crystal  space group  system  functional  remark  isotropic elastic dipole in charge state +2 with the Fermi level at the VBM (positive for lattice expansion) [eV]
diamond-cubic Ge  Fd-3m  As on Ge's site next to As on Ge's site, in its lowest form at each charge  HSE06 hybrid DFT  the pair may not be bound  2.8